Computed values

| Compound | Space group | Functional | Atomic volume [Å3/atom] |
|---|---|---|---|
| monoclinic NbZr2Te3SSe2 | Cm | r2SCAN+D3(BJ) | 26.6 |